Computed values

Formula & System & Functional & Remark & Result \\
\hline
amorphous SiO2 with 4.1 Si-CH3 per nm² & Cl atom (bonded to Si of the surface) of reacted Cl2 (split into CH3Cl (with CH3 from the slab, with no bond to the surface) and Cl (on Si)), coverage 0.69 per nm² & r2SCAN ΔSCF on r2SCAN+rVV10 geometries & its lab check passed, but had no case like this; one small patch, and a learned potential made the glass; other products may be lower & Cl 2p3/2 core ionization energy (relative to the vacuum level of the surface with no adsorbate, calibrated using one experimental peak) 205.42 eV \\
H-terminated Si(100)-(2×1) (one H per dimer atom) & Cl atom (in Cl3In; bonded to In; one of 2 alike) of reacted InCl3 (inserted into a surface Si-Si bond), areal coverage of 0.85 per square nanometer & PBEsol ΔSCF on r2SCAN+rVV10 geometries & its lab check passed, but had no case like this; other products may be lower & Cl 2p3/2 core ionization energy (relative to the vacuum level of the surface with no adsorbate, calibrated using one experimental peak) 202.73 eV \\
Ir(111)-(2×2) with 0.25 ML of O in fcc sites & Cl atom (in Cl3Si; bonded to Si, and to Ir of the surface) of reacted Si2Cl6 (split into Cl2Si (on Ir and O), Cl3OSi (with O from the slab, on Ir) and Cl (on Ir)), areal coverage of 0.98 per square nanometer & r2SCAN ΔSCF on r2SCAN+rVV10 geometries & its lab check passed, but had no case like this; other products may be lower & Fermi-referenced Cl 2p3/2 XPS binding energy calibrated to a single measured peak 199.59 eV \\
clean Ru(0001) & Cl atom (bonded to 3 Ru of the surface) of reacted AlCl3 (split into AlCl2 (on Ru) and Cl (on Ru)), areal coverage of 0.99 per square nanometer & RPBE ΔSCF on r2SCAN+rVV10 geometries & its lab check passed, but had no case like this; other products may be lower & Fermi-referenced Cl 2p3/2 XPS binding energy calibrated to a single measured peak 198.88 eV \\
bare monoclinic HfO2(001) & Cl atom (in ClMoO2; bonded to Mo, and to Hf of the surface) of reacted MoO2Cl2 (split into ClMoO2 (on Hf and O) and Cl (on Hf)), coverage 0.95 per nm² & HSE06 ΔSCF on r2SCAN+rVV10 geometries & its lab check passed, but had no case like this; the surface is metastable, as it has a lower form; other products may be lower & Cl 2p3/2 core ionization energy (relative to the vacuum level of the surface with no adsorbate, calibrated using one experimental peak) 203.91 eV \\
clean Mo(110) & Cl atom (bonded to Mo) of intact adsorbed MoCl5, areal coverage of 0.89 per square nanometer & PBEsol ΔSCF on r2SCAN+rVV10 geometries & its lab check passed, but had no case like this; may be in another magnetic state; at best metastable, as a reacted form is lower; a charge-transfer final state, so the main line may lie higher & Fermi-referenced Cl 2p3/2 XPS binding energy calibrated to a single measured peak 197.14 eV \\
clean α-Al₂O₃(0001) surface & Cl atom (bonded to Ta; Cl-Ta 2.36 Å) of intact adsorbed TaCl5, areal coverage of 0.73 per square nanometer & PBEsol ΔSCF on r2SCAN+rVV10 geometries & its lab check passed, but had no case like this & Cl 2p3/2 core ionization energy (relative to the vacuum level of the surface with no adsorbate, calibrated using one experimental peak) 203.46 eV \\
bare Rh(111) & Cl atom (in Cl5W; bonded to W, and to Rh of the surface; one of 3 alike) of reacted WCl6 (split into Cl5W (on Rh) and Cl (on Rh)), coverage 1.01 per nm² & r2SCAN ΔSCF on r2SCAN+rVV10 geometries & its lab check passed, but had no case like this; other products may be lower & Fermi-referenced Cl 2p3/2 XPS binding energy calibrated to a single measured peak 198.54 eV \\